cesium thallium oxide (CsTlO$_{2}$) (P6$_{3}$/mmc, hexagonal) / HSE06 hybrid DFT / calculated band gap E$_{g}$: 2.11 eV